Calculated properties

## hexagonal Mn3Fe2Ge3 (P63/mcm), molybdenum substituting for iron (MoFe), 1 in 8
r²SCAN+rVV10 results
ΔE_sub: 0.06 eV

## Ta2Co3Au2 (R-3m), (0001) surface, 6.6 Å film
r2SCAN results
magnetic moment: 0.31 μB per atom

## hexagonal Ti6CuGa2 (P-62m), neutral vacant titanium site (VTi) (12-fold site), 27-atom cell, from the pure elements
HSE06 results
remark: doubtful: it includes the strain energy of another functional's geometry
formation energy E_f: 2.32 eV

## rhombohedral MgHf2Rh4Zn (R-3m)
r2SCAN results
remark: doubtful
density of states N(E) averaged over approximately EF ± 0.4 eV: 0.254 states/eV per atom

## epsilon-Ti2N(110) surface (P42/mnm), 10.4 Å film
HSE06 results
density of states N(E) averaged over approximately EF ± 0.2 eV: 0.425 states/eV per atom

## tetragonal MgAg12Sn3 (P4/mmm), neutral vacant silver site (VAg) (site 4 of 5), 32-atom cell
PBEsol results
density of states N(E) averaged over approximately EF ± 0.4 eV: 0.322 states/eV per atom

## Cu3Sn (P63/mmc)
MACE-MPA-0 (machine-learned potential) results
ΔEf: 0.01 eV/atom
experiment: Cu3Sn (orthorhombic Cu3Ti type, Pmmn): formation enthalpy -32.8 kJ/mol

## trigonal Co2GaGe2 (P-3m1)
MACE-MPA-0 (machine-learned potential) results
atomic volume: 13.7 Å³/atom

## Y3ScIn4 (P4/mmm)
PBEsol results
density of states N(E) averaged over approximately EF ± 0.2 eV: 0.535 states/eV per atom
G_VRH: 26.34 GPa
Young's modulus (Voigt–Reuss–Hill average): 69.71 GPa
single-crystal elastic constant C11: 76.51 GPa
single-crystal elastic constant C12: 59.15 GPa
single-crystal elastic constant C13: 60.29 GPa

## hexagonal Hf6AlAs2(10-10) surface (P-62m), 18.8 Å film
HSE06 results
remark: doubtful: it includes the strain energy of another functional's geometry
surface formation energy: 1.86 J m⁻²

## hexagonal MnS2 (P63mc), two-dimensional crystal, 1 layer
LDA results
density of states N(E) averaged over approximately EF ± 0.2 eV: 0.454 states/eV per atom
near-EF spin polarization: -27.02 %
largest local spin magnetic moment μ_spin: 2.582 μB

## cubic CsCdCl3, neutral vacant cesium site (VCs), 40-atom cell
PBEsol results
remark: doubtful
net μ_spin per cell: 0.996 μB

## Pd2AsSe (P21/c), (001) surface, 8.5 Å film
HSE06 results
density of states N(E) averaged over approximately EF ± 0.2 eV: 0.264 states/eV per atom

## FrAgSnCl5F (P1)
HISS results
electron effective mass m*: 0.73 m₀

## trigonal CdGeTeO6 (P312)
PBEsol results
remark: doubtful
hole effective mass (harmonic mean over directions): 1.205 m₀

## rhombohedral BiSbSe2Te (R3m), titanium substituting for antimony (TiSb), 14.3% Ti
r²SCAN+D3(BJ) results
net μ_spin per cell: 1 μB
largest local spin magnetic moment μ_spin: 0.828 μB

## triclinic Ta7Mo (P-1), neutral tantalum-on-molybdenum antisite (TaMo), 32-atom cell, Ta-rich
PBEsol results
formation energy E_f: 0.08 eV

## Au3Ag7In2 (P3m1), neutral In vacancy (next to 6 Ag and 6 In), 48-atom cell
HSE12s results
density of states N(E) averaged over approximately EF ± 0.4 eV: 0.257 states/eV per atom

## cubic TaRuCoAl (F-43m), gallium substituting for aluminum (GaAl), 1 in 8
optB88-vdW results
density of states N(E) averaged over approximately EF ± 0.4 eV: 0.596 states/eV per atom
near-EF spin polarization: 40.26 %
net μ_spin per cell: 7.798 μB
largest local spin magnetic moment μ_spin: 0.814 μB

## orthorhombic Ag2TeSe4 (Pbam), arsenic substituting for selenium (AsSe) (2-fold site), 1 in 16
PBEsol results
density of states N(E) averaged over approximately EF ± 0.4 eV: 0.404 states/eV per atom

## tetragonal Pb2CdSnTe4 (P4mm), neutral vacant cadmium site (VCd), 32-atom cell, from the pure elements
PBEsol results
formation energy E_f: 1.17 eV

## Fe3Pt2 (I4/mmm), (101) surface, 7.9 Å film
PBEsol results
surface formation energy: 2.39 J m⁻²

## tetragonal Ni2CuAl (I4/mmm), germanium substituting for aluminum (GeAl), 1 in 8
r²SCAN+SOC results
density of states N(E) averaged over approximately EF ± 0.4 eV: 0.381 states/eV per atom

## monoclinic LaRhSn2 (P21/m)
r2SCAN results
atomic volume: 23.8 Å³/atom